zinc-blende SiC, (B_C + B_C) complex, 3C polytype, charge -1, spin 1/2, about C2v symmetry, nucleus: Si with 3 C at 1.89 to 1.91 Å and 1 B at 1.96 Å, 1.96 Å from the atom with the most spin, mean of 2 alike
functional: PBEsol on HSE06 geometries
net spin on the atom (in its Voronoi cell): 0.059 electrons

monoclinic HfO2, (Sn_Hf + C_O) complex, charge -1, spin 1/2, on the O site with 4 Hf at a mean 2.20 Å, about C1 symmetry, nucleus: Hf with 6 O at 2.06 to 2.27 Å and 1 C at 2.28 Å, 2.28 Å from the atom with the most spin
functional: PBEsol on HSE06 geometries
remark: this charge is never the stable one
net spin on the atom (in its Voronoi cell): 0.002 electrons

diamond cubic Si [Fd-3m], Se on Si's site next to interstitial F, charge 0, spin 1/2, about Cs symmetry, nucleus: Si with 4 Si at 2.34 to 2.36 Å, 5.79 Å from the atom with the most spin, mean of 2 alike
functional: hybrid DFT (HSE06)
remark: probably depends on the cell's size; sensitive to the k-mesh
net spin on the atom (in its Voronoi cell): 0.004 electrons
net s spin on the atom (in its PAW sphere): 0.002 electrons
net p spin on the atom (in its PAW sphere): 0.001 electrons

HfZrO4 [Pc], F on O's site next to Sc on Hf's site, polar orthorhombic phase, Hf and Zr in alternate (001) planes, charge -1, spin 1/2, on the O site with 2 Hf and 1 Zr at a mean 2.11 Å, about C1 symmetry, nucleus: F with 1 Sc at 2.13 Å, 1 Hf at 2.24 Å and 1 Zr at 2.34 Å, part of the defect, 2.34 Å from the atom with the most spin
functional: hybrid DFT (HSE06)
net spin on the atom (in its Voronoi cell): 0.012 electrons
net p spin on the atom (in its PAW sphere): 0.001 electrons

tetragonal rutile SnO2, (Ta_Sn + Ga_Sn) complex, charge +1, spin 1/2, about Cs symmetry, nucleus: Sn with 6 O at 2.05 to 2.09 Å, 4.73 Å from the atom with the most spin, mean of 2 alike
functional: hybrid DFT (HSE06)
net spin on the atom (in its Voronoi cell): 0.000 electrons
net d spin on the atom (in its PAW sphere): 0.001 electrons

β-Si3N4, Ir_Si, charge -2, spin 1/2, about C1 symmetry, nucleus: Ir with 5 N at 2.01 to 2.43 Å, part of the defect and with the most spin
functional: DD-PBE0 on HSE06 geometries
remark: the ground state is unsure
net spin on the atom (in its Voronoi cell): 0.642 electrons

α-quartz SiO2 [P3221], Al on Si's site next to Hf on Si's site, charge 0, spin 1/2, about C1 symmetry, nucleus: Si with 4 O at 1.60 to 1.62 Å, 4.75 Å from the atom with the most spin
functional: r²SCAN on HSE06 geometries
remark: HSE06, which gave the structure, may spread the hole too far
net spin on the atom (in its Voronoi cell): 0.000 electrons

ZnO, Os_Zn, charge +3, spin 1/2, about Cs symmetry, nucleus: Os with 5 O at 1.79 to 2.07 Å, part of the defect and with the most spin
functional: r²SCAN on HSE06 geometries
net spin on the atom (in its Voronoi cell): 0.659 electrons